cubic Co2ZrIn [Fm-3m] by PBEsol => density 9.09 g/cm³, states at Fermi level 0.38 per eV per atom
MnP-type cobalt monophosphide by r2SCAN => density 6.60 g/cm³, energy above competing phases -18 meV/atom, cohesive energy 4.56 eV/atom, states at Fermi level 0.31 per eV per atom [experimental value: density = 6.24 g/cm³ (MnP type)]
tetragonal PdCuAuZn [P4/nmm] by r2SCAN => volume 14.3 Å³ per atom
monoclinic palladium trichloride [C2/m] by HSE06 => calculated least direct gap 0.30 eV
LiSr2OsO6 [I4/m] by r2SCAN => largest atomic moment 0.44 μB, magnetisation 0.10 T, size of the spin polarisation at Fermi level 99 %, lead of parallel spins over the best other order 14 meV per magnetic atom
monoclinic Co2PdNb4Se12 [C2/m] by r2SCAN+rVV10 => share of Se p in the states at the Fermi level 39 %
orthorhombic LiMg2AlF8 [Cmm2] by r2SCAN => volume 10.3 Å³ per atom
monoclinic Li5Mn4O10 [C2] by r2SCAN+U => net moment 0.00 μB per atom
LiEu2N [R-3m] by r2SCAN => net moment 3.66 μB per atom
orthorhombic Tl2PdSe2 [Cmc2_1] by r2SCAN+rVV10 => net moment 0.00 μB per atom
triclinic lithium disilicate [P1] by PBEsol => energy of formation -2.63 eV per atom [experimental value: Li2Si2O5 (phase not stated): formation enthalpy = -2560.9 kJ/mol (single crystal, 298.15 K, solution calorimetry)]
monoclinic B2P3 [Pm] by r2SCAN+rVV10 => net moment 0.00 μB per atom